First-principles data

Calculations on Ti3N in P42/mnm with r2SCAN yield a shear modulus of 97 GPa and a Young's modulus of 244 GPa.